DFT results

rev-vdW-DF2//r2SCAN+rVV10 predicts that MoOF4 adsorbed on a full inhibitor layer of bis(dimethylamino)dimethylsilane (bound by SiMe2(NMe2)2 + H* → SiC4H12N* + C2H7N; 2.1 per nm²) on a-SiO2 with a surface OH coverage of 4.1 per nm² (1.45 nm² cell) (remark: not checked against measurements; one patch of a glass that a learned potential made; the slab has a lower form) has a ΔE_ads for the molecularly adsorbed state (negative = stable) of -0.91 eV.